Sr2PbSnO6 in C2/m, +4.5% biaxial strain in the (001) plane
functional: CHGNet 0.3.0+D3(BJ) (machine-learned potential)
energy difference ΔE with respect to the unstrained lattice: 25.73 meV atom⁻¹
mean in-plane normal stress in the tension-positive convention: 6.264 GPa

Ag3As in Pmm2, -1% (001) biaxial strain
functional: r2SCAN
length of lattice vector a: 2.958 Å
unit cell dimension b: 4.646 Å
unit-cell parameter c: 5.180 Å
D_calc: 9.296 g/cm³
nearest-neighbor distance averaged over all atoms: 2.856 Å
minimum first-shell distance around As: 2.846 Å

TiHfS2Se2 in C2, keeping the HfSnS2Se2 lattice
functional: PBEsol
remark: without LO-TO splitting
ω_max(Γ): 401 1/cm

PbLaLiP2 in Pmmm
functional: PBEsol
enthalpy of formation: -0.75 eV per atom